According to ωB97X-D3(BJ), gaseous RuMeCl3 (name: trichloro(methyl)ruthenium) (remark: a ground state's spin is unsure) has a distance between the ruthenium and carbon atoms of 1.978 Å, a distance between the central Ru atom and a coordinating Cl atom of 2.173 Å, a carbon–ruthenium–chlorine angle of 105 degrees and a Cl–Ru–Cl interatomic angle of 113 degrees.
At the PBEsol ΔSCF on r2SCAN+rVV10 geometries level, an F atom (bonded to Si of the surface) of reacted NF3 (split into F2N (on Si) and F (on Si)) on hydrogen-terminated silicon (111) with one hydrogen atom on each outermost silicon atom (adsorbed at an areal density of 0.87/nm²) (remark: other products may be lower) shows a binding energy E_b of the fluorine 1s level with respect to the vacuum level of the surface without adsorbates (calibrated to one measured line) of 690.33 eV.
According to rev-vdW-DF2, Al(N(CH3)2)2(Me-amd)* → Al(N(CH3)2)2* + Me-amd* on the Al/Ni-terminated NiAl(110) surface (Me-amd: N,N'-dimethylacetamidinate) (remark: the saddle is mainly another motion than the bond's breaking) has a r(Al···N) of the scissile bond in the transition structure of 3.30 Å, an imaginary frequency of the transition state (magnitude, rigid slab) of 2 1/cm, a Bader charge on the adsorbate in the transition state (net) of -0.42 e and a ΔE_ZPE‡ for the forward reaction of -0.06 eV.
At the r²SCAN level, C at the Σ13 (320)[001] symmetric tilt grain boundary in fcc Cu (most stable interstitial site, one solute atom per 0.69 nm²) (remark: this method missed its lab check) shows a segregation energy relative to an interstitial site in bulk Cu (negative = favorable segregation) of -0.70 eV.